DFT results

Ca2Fe3O8 [P-1] was studied in r2SCAN+U, where its band gap pressure coefficient equals -16.0 meV/GPa, its calculated change in band gap per unit volumetric strain equals 1.74 eV, its calculated volume deformation potential of the minimum direct band gap equals 1.30 eV, its d ln M/d ln V equals 0.23 and its bulk modulus equals 109 GPa.
Within r²SCAN, TiTa2Si [Cmcm] is found to have a ⟨ε_2^inter⟩ (800–2500 nm) of 40.